Computed values

- stannite-type Cu$_2$HgSiTe$_4$: HSE06 computed smallest direct gap 0.873 eV
- TlNbOBr$_4$ (C2), at a pressure of 1 GPa: rVV10 computed smallest direct gap 1.223 eV
- CsRb$_3$TeHI (Imm2), applied [100]–[010] shear of +1.5%: PBEsol+D3 computed energy gap 2.2 eV
- Cs$_5$AgCl$_4$ (I4/mmm), ε_[001] = -0.8%, uniaxial: HSE06 (remark: without LO-TO splitting) highest optical phonon frequency at Γ 135 cm⁻¹
- MgCu$_2$GeSe$_3$Te (Cm), at the lattice parameters of MgCu$_2$SiSe$_3$Te: r2SCAN (remark: without LO-TO splitting) highest optical phonon frequency at Γ 295 cm⁻¹
- Ti2WIn (P4/mmm): r²SCAN+rVV10 ΔH$_f$ -0.2 eV/atom
- HfV$_2$B$_6$ (P6/mmm): MACE-MPA-0 (machine-learned potential) incompressibility 280 GPa
- CuHfSn (P6$_3$mc): PBEsol density of states within about 0.2 eV of the Fermi energy 0.350 states/eV per atom, polarization-averaged intraband plasma energy 3.145 eV, intraband plasma frequency ω$_p$ (E ∥ ab) 2.232 eV, intraband plasma energy for polarisation parallel to the c axis 4.439 eV, direction-averaged resistivity scaling figure of merit (ρ$_{0λ}$) 22.95 10⁻¹⁶ Ω m², (ρλ)_ab 42.83 10⁻¹⁶ Ω m²